Calculations on a nearest-neighbor Mg_In–Al_In pair in cubic In2O3 (charge 0, spin 1/2, on the In site with 6 O at a mean 2.18 Å and the In site with 6 O at a mean 2.19 Å, about C1 symmetry, nucleus: In with 6 O at 2.10 to 2.28 Å, 4.67 Å from the atom with the most spin) with r2SCAN on HSE06 geometries (remark: a lower, rearranged state exists) yield an e²Qq/h of ¹¹⁵In of -171 MHz and an atomic spin population (Voronoi partitioning) of 0.002 electrons.